Simulation summary

Within r²SCAN, Nb2MnB2 [Immm, no. 71] is found to have a volume of 11.6 Å³ per atom. Y4NiAl [P21/m, no. 11] was studied in r²SCAN, where its volume equals 25.6 Å³ per atom. U2HfS6 [C2/m, no. 12] was studied in r2SCAN+rVV10, where its volume equals 25.6 Å³ per atom. Within r2SCAN+rVV10, RbTlGeSeS2 [C2/m, no. 12] is found to have a volume of 29.2 Å³ per atom.